PET-OMat-S+D3(BJ) (machine-learned potential) run on YScGa₂N₄ (P4mm, tetragonal) (remark: without LO-TO splitting) finished: highest Γ-point phonon frequency = 745 cm-1
SevenNet-l3i5 (machine-learned potential) run on NiAs-type SnCu (P63/mmc), at 6 GPa (remark: without LO-TO splitting) finished: highest Γ-point phonon frequency = 229 cm-1
r²SCAN run on Nb4Al2CN (P-3m1) (remark: without LO-TO splitting) finished: highest Γ-point phonon frequency = 650 cm-1
GGA-PBEsol run on TiTaCu₂ (P4/mmm, tetragonal) (remark: without LO-TO splitting) finished: highest Γ-point phonon frequency = 222 cm-1